{"formula": "monoclinic (P21/c) Hf0.5Zr0.5O2 with La on 6.25% of cation sites and H on 3.12% of anion sites", "case": "fully relaxed Hf15Zr15La2O62H2 supercell, one special quasi-random structure", "xc": "r²SCAN+rVV10", "mean Z* of La [e]": 4.19, "mean Z* of Hf [e]": 5.17, "mean Z* of Zr [e]": 5.23, "mean Z* of O [e]": -2.62, "mean Z* of H [e]": -0.94}